Relaxed structures from a DFT study of interstitial H near the interface of HfO2 on Ge(001)

They can include metastable forms and reference structures, such as a clean host or a free molecule. Learned potentials proposed many of the starting structures, and made any amorphous part.

A periodic cell (Ge88H5Hf37O86, net moment 1 μB), relaxed in r2SCAN:
216
Lattice="11.3521 0 0 0 11.3521 0 -0.0988 -0.4446 27.7928" pbc="T T T"
Ge 0.368 2.495 0.473
Ge 8.137 5.394 0.505
Ge 11.122 8.767 0.539
Ge 2.655 0.08 0.592
Ge 5.064 3.308 0.683
Ge 3.361 5.215 0.736
Ge 8.746 11.238 0.783
Ge 9.772 7.018 1.679
Ge 4.506 7.262 1.743
Ge 6.884 9.746 1.74
Ge 4.184 1.425 1.949
Ge 1.488 4.185 1.926
Ge 1.337 9.932 2.014
Ge 10.1 1.428 2.055
Ge 6.891 4.095 2.088
Ge 11.286 5.642 3.167
Ge 2.851 8.409 3.22
Ge 8.428 8.453 3.222
Ge 5.645 -0.043 3.253
Ge 2.758 2.74 3.443
Ge 8.512 2.779 3.369
Ge 5.621 5.744 3.372
Ge 0.017 -0.039 3.519
Ge 1.375 7.047 4.637
Ge 7.067 1.329 4.724
Ge 4.225 4.238 4.741
Ge 9.916 4.275 4.722
Ge 9.849 9.841 4.731
Ge 4.207 9.896 4.691
Ge 7.083 7.089 4.773
Ge 1.414 1.376 4.917
Ge 5.67 2.808 6.123
Ge 2.782 5.651 6.107
Ge 11.323 8.441 6.104
Ge 5.646 8.516 6.147
Ge 2.864 -0.068 6.222
Ge 8.472 -0.062 6.151
Ge 11.311 2.847 6.198
Ge 8.506 5.681 6.172
Ge 4.202 7.07 7.533
Ge 4.293 1.395 7.592
Ge 9.883 1.385 7.57
Ge 7.081 4.226 7.555
Ge 1.418 4.262 7.585
Ge 9.94 7.075 7.598
Ge 1.383 9.853 7.555
Ge 7.079 9.905 7.588
Ge 5.629 5.649 8.943
Ge -0.026 -0.056 8.951
Ge 5.702 -0.026 9.011
Ge 2.857 2.834 8.975
Ge 8.502 2.836 8.992
Ge 0.009 5.665 9.008
Ge 2.793 8.456 8.992
Ge 8.532 8.526 9.004
Ge 1.415 1.375 10.314
Ge 7.069 7.079 10.32
Ge 7.116 1.409 10.418
Ge 9.976 4.226 10.411
Ge 4.24 4.266 10.44
Ge 4.24 9.889 10.36
Ge 1.376 7.083 10.473
Ge 9.954 9.932 10.482
Ge 2.831 -0.013 11.726
Ge 8.541 5.736 11.716
Ge 0.053 2.74 11.796
Ge 5.685 2.818 11.812
Ge 5.642 8.449 11.758
Ge 8.582 0.076 11.877
Ge 2.761 5.637 11.883
Ge 0.02 8.524 11.96
Ge 7.293 4.159 13.093
Ge 7.056 9.975 13.09
Ge 4.181 1.422 13.174
Ge 4.214 7.046 13.247
Ge 1.346 4.193 13.299
Ge 9.912 7.055 13.325
Ge 1.524 9.993 13.299
Ge 10.059 1.407 13.389
Ge 5.927 5.697 14.296
Ge 5.519 -0.11 14.47
Ge 10.819 5.141 14.506
Ge 8.221 8.422 14.536
Ge 9.115 3.349 14.555
Ge 3.216 8.825 14.632
Ge 2.644 2.598 14.692
O 6.793 7.282 14.723
Ge 0.313 0.156 14.833
O 4.387 10.087 15.294
O 1.501 1.399 15.53
H 6.311 0.563 15.607
H 11.264 5.402 15.929
O 5.91 5.232 16.017
O 3.528 2.86 16.175
O 8.652 3.07 16.245
O 2.584 8.493 16.212
O 10.965 10.79 16.245
O 8.052 8.859 16.268
O 3.076 5.67 16.371
O 8.5 5.993 16.676
Hf 6.606 7.151 16.857
O 0.017 7.966 17.059
O 5.008 8.149 17.209
Hf 7.498 4.215 17.44
Hf 1.903 6.938 17.412
O 8.092 0.539 17.528
O 4.369 0.593 17.468
O 5.774 3.076 17.544
O 2.128 10.72 17.511
Hf 4.004 4.425 17.582
Hf 2.454 1.386 17.725
Hf 4.038 9.849 17.662
O 0.312 5.676 17.827
Hf 0.337 9.789 17.934
Hf 6.255 1.184 18.076
Hf 8.152 9.867 18.138
O 2.21 3.386 18.167
Hf 9.882 6.738 18.157
O 6.167 10.334 18.309
O 5.836 5.679 18.37
O 7.648 7.757 18.53
O 0.518 1.217 18.597
Hf 9.748 1.554 18.578
O 9.939 10.853 18.695
O 2.063 8.416 18.821
O 8.025 2.73 18.948
O 10.47 3.497 18.91
O 2.836 5.717 18.915
O 8.326 5.278 18.954
O 9.962 8.573 19.041
Hf 0.881 4.379 19.293
O 4.034 9.97 19.677
O 2.873 1.168 19.796
O 4.275 3.747 19.932
Hf 6.805 6.486 19.929
O 5.837 0.996 19.99
O 0.633 10.223 19.997
O 10.356 6.031 20.06
O 7.933 10.193 20.191
Hf 9.13 4.083 20.427
O 5.987 8.192 20.548
O 10.066 1.468 20.622
Hf 1.006 0.918 20.678
Hf 2.462 9.103 20.742
Hf 9.875 9.894 20.694
Hf 5.881 10.272 20.707
O 1.168 2.927 20.802
Hf 3.416 5.412 20.88
Hf 4.44 2.074 20.974
O 1.316 5.457 21.031
O 7.915 5.519 21.32
O 3.357 7.357 21.329
O 5.397 5.777 21.481
O 9.408 8.278 21.836
O 10.479 4.324 21.938
O 8.119 3.076 21.984
Hf 10.89 6.558 21.972
O 0.761 8.273 21.994
O 1.927 10.822 22.014
O 4.155 9.544 22.081
O 5.343 0.338 22.341
O 10.692 10.95 22.27
Hf 5.137 7.77 22.424
O 3.135 1.74 22.469
O 8.073 0.314 22.557
O 5.336 3.141 22.618
Hf 0.981 3.878 22.621
O 3.024 4.378 22.588
Hf 9.487 1.627 22.689
Hf 6.816 4.5 22.686
O 6.712 9.264 22.726
O 0.283 1.936 23.225
Hf 3.561 -0.157 23.317
O 6.728 6.734 23.408
Hf 0.55 9.755 23.395
O 9.472 6.379 23.509
O 0.698 5.742 23.55
Hf 8.338 8.173 23.613
Hf 6.703 -0.207 23.917
Hf 3.75 3.148 24.022
O 2.415 9.675 24.212
O 4.517 7.406 24.342
O 9.486 3.306 24.422
O 10.283 8.938 24.385
O 7.27 4.652 24.64
O 9.521 0.835 24.678
O 1.735 3.596 24.663
O 4.893 10.401 24.692
O 2.959 1.307 24.886
O 7.965 9.823 24.945
O 6.885 1.519 25.004
O 4.665 4.636 24.999
O 0.354 -0.336 25.115
Hf 9.314 5.185 25.097
Hf 0.961 1.619 25.151
Hf 5.908 6.135 25.257
Hf 1.41 5.665 25.5
O 8.038 7.101 25.574
Hf 3.604 8.843 25.569
Hf 9.776 10.459 25.65
Hf 8.521 2.156 25.846
O 2.2 7.433 25.819
O 10.929 5.639 26.159
O 10.989 2.296 26.614
O 5.497 7.928 26.62
O 8.631 3.986 26.919
O 8.601 0.419 27.049
O 2.479 4.83 26.97
H 0.348 7.945 27.021
H 5.476 2.448 27.084
Ge 7.474 7.711 27.227
O 3.275 9.95 27.192
O 6.772 5.94 27.416
H 5.154 7.747 27.531
O 1.509 0.891 27.556
O 9.903 9.679 27.659

A periodic cell (Ge88H5Hf37O86, charge +1), relaxed in HSE06:
216
Lattice="11.3521 0 0 0 11.3521 0 -0.0988 -0.4446 27.7928" pbc="T T T"
Ge 11.085 8.858 0.428
Ge 0.452 2.493 0.49
Ge 8.187 5.575 0.499
Ge 2.72 0.056 0.599
Ge 6.017 8.066 0.588
Ge 8.803 0.06 0.68
Ge 5.169 3.266 0.677
Ge 3.369 5.039 0.652
Ge 9.856 7.075 1.665
Ge 7.194 9.88 1.825
Ge 4.251 1.396 1.936
Ge 4.24 6.975 1.895
Ge 1.527 4.138 1.958
Ge 6.983 4.159 2.04
Ge 1.322 9.944 1.96
Ge 10.149 1.47 2.066
Ge 11.325 5.647 3.15
Ge 5.7 11.273 3.245
Ge 8.564 8.443 3.296
Ge 2.803 8.462 3.255
Ge 8.543 2.805 3.358
Ge 5.682 5.673 3.439
Ge 0.043 -0.044 3.51
Ge 2.834 2.709 3.453
Ge 7.126 1.312 4.708
Ge 9.954 4.273 4.722
Ge 1.396 7.008 4.66
Ge 4.261 9.872 4.694
Ge 4.261 4.187 4.788
Ge 7.122 7.092 4.787
Ge 9.929 9.845 4.791
Ge 1.451 1.356 4.909
Ge 5.713 2.748 6.139
Ge 2.807 5.612 6.13
Ge 0.017 8.41 6.144
Ge 2.89 -0.095 6.221
Ge 8.503 -0.078 6.172
Ge -0.013 2.824 6.196
Ge 8.535 5.657 6.18
Ge 5.667 8.482 6.171
Ge 4.314 1.352 7.607
Ge 9.911 1.363 7.582
Ge 1.432 4.224 7.604
Ge 7.111 4.185 7.56
Ge 4.22 7.032 7.554
Ge 9.957 7.042 7.619
Ge 1.425 9.82 7.577
Ge 7.096 9.882 7.604
Ge 5.645 5.593 8.949
Ge -0.011 -0.097 8.961
Ge 5.704 -0.072 9.036
Ge 2.865 2.782 8.991
Ge 8.519 2.796 9.009
Ge 0.013 5.616 9.027
Ge 2.808 8.409 9.016
Ge 8.538 8.485 9.019
Ge 1.416 1.327 10.336
Ge 7.075 7.023 10.331
Ge 7.123 1.364 10.43
Ge 4.248 4.215 10.45
Ge 9.979 4.177 10.435
Ge 4.241 9.838 10.386
Ge 1.374 7.036 10.488
Ge 9.958 9.889 10.492
Ge 8.54 5.676 11.739
Ge 2.807 -0.083 11.752
Ge 0.039 2.682 11.817
Ge 5.685 2.76 11.827
Ge 5.636 8.383 11.766
Ge 8.581 0.027 11.891
Ge 2.748 5.572 11.886
Ge 0.002 8.465 11.974
Ge 7.292 4.095 13.116
Ge 7.054 9.907 13.08
Ge 4.163 1.363 13.172
Ge 4.2 6.975 13.244
Ge 1.327 4.138 13.311
Ge 1.485 9.921 13.332
Ge 10.048 1.347 13.418
Ge 9.893 7.001 13.351
Ge 5.91 5.633 14.298
Ge 5.491 -0.194 14.442
Ge 10.808 5.089 14.537
Ge 9.109 3.289 14.599
Ge 8.184 8.351 14.551
Ge 3.172 8.721 14.641
Ge 2.611 2.53 14.681
O 6.765 7.212 14.703
Ge 0.261 0.065 14.889
O 4.357 9.995 15.232
O 1.472 1.32 15.509
H 6.305 0.462 15.574
O 5.855 5.18 16.006
H 11.251 5.348 15.965
O 3.485 2.826 16.145
O 2.559 8.439 16.236
O 8.665 3.01 16.292
O 7.982 8.79 16.259
O 10.887 10.754 16.308
O 2.972 5.618 16.385
O 8.437 5.927 16.688
Hf 6.548 7.096 16.855
O -0.028 7.889 17.036
O 4.939 8.069 17.175
O 4.287 0.52 17.337
Hf 1.79 6.885 17.44
O 8.033 0.477 17.491
O 5.739 3.011 17.511
Hf 7.451 4.166 17.458
Hf 3.932 4.376 17.57
Hf 3.984 9.794 17.565
O 2.047 10.63 17.552
Hf 2.379 1.297 17.685
O 0.215 5.627 17.933
Hf 6.165 1.087 17.962
Hf 0.208 9.69 18.033
O 2.154 3.311 18.125
Hf 9.786 6.697 18.198
Hf 8.127 9.796 18.152
O 6.065 10.265 18.226
O 5.789 5.612 18.359
Hf 9.683 1.531 18.502
O 7.547 7.692 18.537
O 0.456 1.188 18.562
O 9.811 8.6 18.848
O 9.822 10.873 18.809
O 2.747 5.66 18.915
O 1.824 8.308 18.912
O 7.993 2.692 18.969
O 10.414 3.448 18.972
O 8.273 5.231 18.971
Hf 0.854 4.254 19.298
O 3.921 9.847 19.587
O 2.84 1.105 19.733
O 5.71 0.953 19.862
O 4.202 3.759 19.858
Hf 6.733 6.412 19.934
O 0.523 10.192 20.07
O 7.726 10.167 20.134
O 10.19 6.101 20.189
Hf 9.016 3.992 20.463
Hf 0.966 0.84 20.621
O 10.021 1.332 20.586
O 5.94 8.136 20.569
Hf 5.718 10.216 20.567
O 1.217 2.853 20.83
Hf 2.388 9.074 20.758
Hf 4.378 2.074 20.857
Hf 3.362 5.424 20.862
Hf 9.57 10.377 20.924
O 1.203 5.425 21.033
O 7.784 5.382 21.327
O 3.314 7.34 21.387
O 5.323 5.768 21.493
O 10.416 3.858 21.913
Hf 10.959 6.737 21.925
O 9.541 8.572 21.901
O 1.997 10.823 21.976
O 8.034 2.979 22.065
O 4.159 9.524 22.056
O 5.425 0.287 22.227
O 0.878 8.311 22.152
O 10.884 -0.123 22.345
O 8.358 0.1 22.376
O 5.311 3.1 22.45
Hf 5.144 7.743 22.439
O 3.201 1.727 22.461
O 3.004 4.367 22.532
Hf 0.977 3.865 22.628
Hf 9.655 1.813 22.727
Hf 6.727 4.45 22.759
O 6.743 9.196 22.768
Hf 3.641 -0.134 23.268
O 9.517 6.439 23.333
O 0.336 2.035 23.409
O 6.774 6.674 23.362
Hf 0.561 9.89 23.426
O 0.58 5.684 23.548
Hf 8.395 8.207 23.634
Hf 6.811 -0.194 23.726
Hf 3.846 3.171 23.937
O 2.404 9.872 24.293
O 9.566 3.38 24.446
O 10.286 9.081 24.421
O 4.678 7.487 24.458
O 9.252 0.959 24.615
O 4.973 10.416 24.63
O 6.712 1.624 24.747
O 1.871 3.674 24.666
O 7.424 4.541 24.707
O 4.966 4.692 24.652
O 3.102 1.378 24.896
Hf 9.428 5.358 25.032
O 7.915 9.858 24.965
O 0.269 -0.156 25.136
Hf 1.131 1.705 25.236
Hf 6.176 6.234 25.245
Hf 1.459 5.702 25.441
O 8.156 6.979 25.454
Hf 3.619 8.918 25.521
Hf 8.249 2.437 25.632
Hf 9.69 10.631 25.598
O 2.213 7.498 25.678
O 11.022 5.722 26.18
H 6.266 8.908 26.375
O 11.212 2.463 26.665
O 5.611 8.247 26.664
O 8.613 4.154 26.934
O 2.674 4.945 26.874
H 0.296 8.046 26.902
O 8.501 0.597 27.005
H 5.534 2.441 27.049
O 3.367 9.905 27.247
O 1.593 0.88 27.594
O 6.677 6.136 27.599
O 9.865 9.79 27.597

A periodic cell (Ge88H5Hf37O86, net moment 1 μB), relaxed in HSE06:
216
Lattice="11.3521 0 0 0 11.3521 0 -0.0988 -0.4446 27.7928" pbc="T T T"
Ge 0.375 2.459 0.484
Ge 8.096 5.452 0.502
Ge 11.121 8.732 0.512
Ge 2.654 0.04 0.589
Ge 5.072 3.252 0.678
Ge 3.303 5.058 0.679
Ge 8.846 11.242 0.758
H 5.162 7.981 1.194
Ge 7.033 9.784 1.633
Ge 9.776 6.993 1.668
Ge 4.176 1.382 1.946
Ge 4.236 6.98 1.918
Ge 1.47 4.12 1.958
Ge 1.319 9.905 2.003
Ge 10.125 1.421 2.079
Ge 6.898 4.086 2.065
Ge 11.273 5.615 3.157
Ge 8.45 8.437 3.193
Ge 5.674 11.269 3.201
Ge 2.779 8.41 3.286
Ge 8.502 2.757 3.357
Ge 5.633 5.654 3.441
Ge 2.763 2.69 3.458
Ge 0.027 11.286 3.53
Ge 7.062 1.301 4.709
Ge 9.909 4.249 4.715
Ge 1.337 7 4.665
Ge 9.848 9.817 4.728
Ge 4.236 9.877 4.674
Ge 4.21 4.179 4.779
Ge 7.089 7.091 4.758
Ge 1.417 1.341 4.934
Ge 8.472 -0.08 6.14
Ge 5.676 2.766 6.137
Ge 2.774 5.621 6.12
Ge 11.31 8.42 6.117
Ge 5.646 8.494 6.147
Ge 2.88 -0.097 6.221
Ge 11.307 2.826 6.196
Ge 8.506 5.667 6.16
Ge 7.082 4.21 7.548
Ge 4.198 7.051 7.531
Ge 4.296 1.366 7.603
Ge 9.878 1.365 7.565
Ge 1.407 4.237 7.592
Ge 9.93 7.053 7.606
Ge 1.39 9.828 7.552
Ge 7.08 9.892 7.582
Ge -0.023 -0.073 8.941
Ge 5.63 5.632 8.935
Ge 5.706 -0.047 9.018
Ge 2.854 2.813 8.975
Ge 8.505 2.824 8.989
Ge 0.008 5.647 9.013
Ge 2.796 8.437 8.995
Ge 8.529 8.514 9
Ge 1.41 1.358 10.311
Ge 7.063 7.069 10.311
Ge 7.118 1.398 10.415
Ge 9.975 4.21 10.413
Ge 4.236 4.256 10.431
Ge 4.241 9.872 10.361
Ge 1.378 7.067 10.475
Ge 9.955 9.919 10.474
Ge 2.831 -0.025 11.721
Ge 8.544 5.735 11.702
Ge 0.051 2.727 11.794
Ge 5.68 2.809 11.799
Ge 5.644 8.435 11.758
Ge 8.589 0.068 11.871
Ge 2.765 5.625 11.886
Ge 0.022 8.515 11.953
Ge 7.286 4.161 13.063
Ge 7.06 9.967 13.078
Ge 4.178 1.421 13.163
Ge 1.347 4.178 13.295
Ge 4.218 7.043 13.25
Ge 9.909 7.054 13.316
Ge 1.522 9.984 13.292
Ge 10.058 1.398 13.387
Ge 5.944 5.706 14.289
Ge 5.517 -0.115 14.449
Ge 9.094 3.347 14.525
Ge 10.809 5.129 14.488
Ge 8.228 8.425 14.535
Ge 3.212 8.822 14.633
Ge 2.64 2.587 14.693
O 6.809 7.283 14.708
Ge 0.319 0.15 14.829
O 4.371 10.099 15.26
O 1.498 1.392 15.508
H 6.313 0.553 15.583
H 11.25 5.384 15.916
O 5.93 5.243 16
O 3.515 2.868 16.167
O 8.601 3.092 16.199
O 2.584 8.488 16.206
O 10.989 10.77 16.233
O 8.07 8.867 16.258
O 3.077 5.678 16.373
O 8.503 6.006 16.674
Hf 6.617 7.161 16.847
O 0.013 7.964 17.055
O 5.041 8.198 17.167
Hf 7.485 4.229 17.43
Hf 1.891 6.94 17.407
O 4.379 0.616 17.476
O 8.098 0.551 17.543
O 5.767 3.094 17.546
O 2.142 10.722 17.517
Hf 3.986 4.423 17.581
Hf 4.068 9.883 17.652
Hf 2.446 1.382 17.76
O 0.303 5.673 17.811
Hf 0.347 9.784 17.938
Hf 6.266 1.208 18.099
Hf 9.882 6.744 18.148
Hf 8.158 9.879 18.146
O 2.205 3.387 18.159
O 6.177 10.365 18.318
O 5.839 5.706 18.35
O 7.653 7.771 18.52
O 0.51 1.228 18.608
Hf 9.749 1.554 18.602
O 9.945 10.854 18.695
O 2.02 8.412 18.82
O 8.017 2.74 18.933
O 10.456 3.504 18.907
O 8.313 5.291 18.948
O 2.819 5.712 18.907
O 9.971 8.579 19.036
Hf 0.874 4.382 19.282
O 4.037 9.961 19.658
O 2.858 1.169 19.811
O 4.261 3.752 19.934
Hf 6.802 6.504 19.922
O 5.825 1.008 20.004
O 0.639 10.244 19.996
O 10.35 6.035 20.05
O 7.946 10.204 20.192
Hf 9.126 4.111 20.419
O 5.996 8.211 20.539
O 10.061 1.482 20.632
Hf 0.987 0.926 20.713
Hf 2.457 9.116 20.723
Hf 9.888 9.879 20.699
Hf 5.883 10.285 20.712
O 1.153 2.938 20.791
Hf 3.41 5.421 20.872
Hf 4.426 2.081 20.992
O 1.31 5.458 21.016
O 7.907 5.538 21.314
O 3.358 7.373 21.283
O 5.395 5.792 21.463
O 9.393 8.28 21.848
O 10.464 4.365 21.938
O 8.12 3.098 21.975
Hf 10.863 6.575 21.976
O 0.741 8.289 21.964
O 1.92 10.819 22.03
O 4.153 9.565 22.056
O 10.699 10.949 22.26
O 5.332 0.35 22.357
Hf 5.118 7.79 22.404
O 3.125 1.73 22.474
O 8.068 0.338 22.58
O 5.323 3.156 22.625
Hf 0.969 3.915 22.596
O 3.014 4.377 22.568
Hf 9.473 1.644 22.686
Hf 6.81 4.51 22.674
O 6.701 9.291 22.728
O 0.267 1.957 23.173
Hf 3.551 -0.172 23.34
O 6.704 6.783 23.404
Hf 0.579 9.747 23.395
O 0.706 5.786 23.529
O 9.456 6.404 23.532
Hf 8.321 8.188 23.635
Hf 6.691 -0.194 23.923
Hf 3.72 3.161 24.019
O 4.382 7.321 24.231
O 2.438 9.634 24.219
O 10.292 8.951 24.378
O 9.467 3.356 24.456
O 1.694 3.612 24.626
O 7.23 4.689 24.62
O 9.577 0.882 24.684
O 4.891 10.406 24.699
O 2.907 1.326 24.883
O 7.981 9.857 24.933
O 6.924 1.513 25.038
O 4.604 4.619 25.029
O 0.372 -0.328 25.092
Hf 0.912 1.643 25.102
Hf 9.255 5.246 25.138
Hf 5.828 6.169 25.205
Hf 1.396 5.685 25.48
O 8.012 7.126 25.635
Hf 3.665 8.786 25.602
Hf 9.794 10.473 25.623
Hf 8.552 2.183 25.857
O 2.214 7.416 25.882
O 10.917 5.669 26.135
O 5.508 7.905 26.396
O 11.002 2.297 26.64
O 8.591 4.024 26.935
O 8.652 0.42 27.049
O 2.407 4.768 26.952
H 0.401 7.908 27.026
H 5.463 2.412 27.069
Ge 7.135 7.778 27.182
O 3.281 9.941 27.187
O 6.698 5.968 27.479
O 1.489 0.844 27.604
O 9.939 9.658 27.627

A periodic cell (Ge88H5Hf37O86, charge -1), relaxed in HSE06:
216
Lattice="11.3521 0 0 0 11.3521 0 -0.0988 -0.4446 27.7928" pbc="T T T"
Ge 0.36 2.465 0.491
Ge 8.126 5.379 0.499
Ge 2.653 0.065 0.609
Ge 11.109 8.758 0.559
Ge 5.008 3.298 0.705
Ge 3.311 5.203 0.774
Ge 8.724 11.209 0.788
Ge 6.763 9.741 1.623
Ge 9.732 7.024 1.692
Ge 4.475 7.242 1.699
Ge 1.452 4.157 1.94
Ge 4.174 1.407 1.986
Ge 10.079 1.408 2.047
Ge 1.33 9.922 2.033
Ge 6.865 4.086 2.083
Ge 11.26 5.642 3.166
Ge 2.851 8.39 3.221
Ge 8.354 8.511 3.168
Ge 5.685 -0.044 3.254
Ge 8.499 2.775 3.362
Ge 5.593 5.747 3.354
Ge 0.003 -0.04 3.525
Ge 2.737 2.73 3.457
Ge 1.354 7.049 4.634
Ge 7.045 1.351 4.737
Ge 4.215 4.238 4.737
Ge 9.893 4.277 4.719
Ge 7.066 7.104 4.745
Ge 9.818 9.83 4.708
Ge 4.205 9.91 4.676
Ge 1.395 1.368 4.929
Ge 8.462 -0.055 6.138
Ge 5.661 2.822 6.132
Ge 2.767 5.652 6.098
Ge 11.3 8.445 6.093
Ge 5.629 8.519 6.135
Ge 2.856 -0.074 6.222
Ge 11.29 2.849 6.196
Ge 8.485 5.694 6.158
Ge 4.187 7.074 7.524
Ge 1.367 9.85 7.549
Ge 4.283 1.398 7.588
Ge 9.866 1.386 7.568
Ge 7.066 4.242 7.556
Ge 1.404 4.263 7.577
Ge 9.924 7.078 7.592
Ge 7.067 9.91 7.574
Ge 11.314 -0.053 8.945
Ge 5.615 5.661 8.939
Ge 5.694 -0.024 9.005
Ge 2.843 2.836 8.969
Ge 8.49 2.845 8.988
Ge 0 5.668 9.001
Ge 2.782 8.457 8.987
Ge 8.52 8.535 8.994
Ge 1.404 1.377 10.308
Ge 7.054 7.092 10.309
Ge 7.106 1.412 10.412
Ge 9.97 4.228 10.406
Ge 4.225 4.273 10.431
Ge 4.231 9.891 10.353
Ge 1.37 7.083 10.47
Ge 9.943 9.936 10.475
Ge 2.823 -0.01 11.719
Ge 8.536 5.751 11.695
Ge 0.045 2.742 11.794
Ge 5.669 2.822 11.798
Ge 5.635 8.456 11.755
Ge 8.577 0.083 11.872
Ge 2.755 5.639 11.886
Ge 0.013 8.529 11.949
Ge 7.283 4.17 13.057
Ge 7.051 9.982 13.083
Ge 4.171 1.429 13.168
Ge 4.214 7.054 13.247
Ge 1.341 4.189 13.299
Ge 9.904 7.065 13.309
Ge 1.518 9.993 13.292
Ge 10.053 1.408 13.386
Ge 5.94 5.71 14.286
Ge 5.507 -0.109 14.458
Ge 9.091 3.356 14.521
Ge 10.801 5.141 14.485
Ge 8.222 8.432 14.528
Ge 3.207 8.825 14.635
Ge 2.632 2.591 14.698
O 6.807 7.286 14.714
Ge 0.312 0.151 14.829
O 4.372 10.095 15.276
O 1.495 1.39 15.521
H 6.301 0.562 15.595
H 11.24 5.402 15.912
O 5.937 5.242 16
O 3.504 2.855 16.184
O 8.599 3.094 16.198
O 2.59 8.481 16.215
O 10.993 10.762 16.236
O 8.066 8.863 16.26
O 3.085 5.664 16.388
O 8.508 6.004 16.681
Hf 6.622 7.155 16.845
O 0.026 7.952 17.065
O 5.036 8.175 17.187
Hf 7.49 4.224 17.433
Hf 1.904 6.931 17.418
O 8.103 0.541 17.544
O 4.378 0.603 17.476
O 5.771 3.082 17.545
O 2.144 10.713 17.525
Hf 3.991 4.409 17.596
Hf 2.452 1.377 17.742
Hf 4.067 9.865 17.657
O 0.318 5.663 17.824
Hf 0.351 9.775 17.936
Hf 6.267 1.194 18.087
Hf 8.161 9.866 18.139
O 2.208 3.377 18.18
Hf 9.892 6.729 18.154
O 6.179 10.351 18.308
O 5.849 5.686 18.355
O 7.65 7.763 18.524
O 0.518 1.21 18.607
Hf 9.751 1.545 18.608
O 9.949 10.843 18.694
O 2.043 8.399 18.833
O 8.025 2.733 18.935
O 10.467 3.489 18.91
O 8.331 5.282 18.949
O 2.831 5.705 18.923
O 9.967 8.568 19.032
Hf 0.876 4.373 19.301
O 4.045 9.949 19.668
O 2.871 1.161 19.805
O 4.274 3.743 19.936
Hf 6.809 6.491 19.92
O 5.833 0.995 19.994
O 0.638 10.217 19.998
O 10.371 6.016 20.057
O 7.945 10.19 20.188
Hf 9.133 4.092 20.427
O 10.067 1.469 20.632
O 5.999 8.193 20.551
Hf 1.001 0.908 20.688
Hf 2.47 9.097 20.743
Hf 9.887 9.88 20.692
Hf 5.888 10.27 20.713
O 1.166 2.916 20.807
Hf 3.42 5.408 20.885
Hf 4.441 2.07 20.985
O 1.324 5.445 21.034
O 7.912 5.521 21.307
O 3.366 7.353 21.333
O 5.402 5.78 21.466
O 9.43 8.271 21.836
O 10.489 4.321 21.932
O 8.126 3.089 21.977
Hf 10.909 6.549 21.978
O 0.775 8.274 21.996
O 1.938 10.815 22.013
O 4.166 9.545 22.07
O 5.35 0.331 22.343
O 10.709 10.949 22.254
Hf 5.145 7.771 22.426
O 3.147 1.732 22.479
O 8.075 0.329 22.568
O 5.339 3.142 22.613
Hf 0.99 3.873 22.625
O 3.03 4.361 22.58
Hf 9.487 1.64 22.711
Hf 6.815 4.507 22.678
O 6.723 9.262 22.726
O 0.284 1.942 23.241
Hf 3.572 -0.166 23.325
O 6.73 6.731 23.392
Hf 0.562 9.758 23.398
O 0.711 5.731 23.545
O 9.487 6.368 23.497
Hf 8.354 8.159 23.614
Hf 6.718 -0.218 23.925
Hf 3.759 3.149 24.028
O 2.427 9.675 24.214
O 4.528 7.41 24.335
O 9.466 3.285 24.419
O 10.296 8.941 24.38
O 7.267 4.652 24.622
O 9.523 0.825 24.681
O 1.749 3.593 24.661
O 4.9 10.397 24.689
O 2.971 1.311 24.889
O 7.982 9.808 24.939
O 6.889 1.498 25.024
O 4.67 4.642 24.985
O 0.359 -0.332 25.107
Hf 9.305 5.173 25.091
Hf 0.974 1.617 25.166
Hf 5.918 6.142 25.257
Hf 1.416 5.663 25.513
O 8.053 7.072 25.534
Hf 3.615 8.836 25.585
Hf 9.785 10.454 25.66
O 2.205 7.433 25.802
Hf 8.525 2.133 25.861
O 10.923 5.631 26.134
O 11.007 2.286 26.624
O 5.504 7.91 26.602
O 8.631 3.974 26.912
O 8.619 0.401 27.045
O 2.454 4.844 26.99
H 5.423 2.431 27.106
H 0.353 7.914 27.056
Ge 7.554 7.688 27.218
O 3.263 9.951 27.19
O 6.796 5.934 27.387
H 5.2 7.728 27.522
O 1.505 0.874 27.577
O 9.926 9.679 27.659
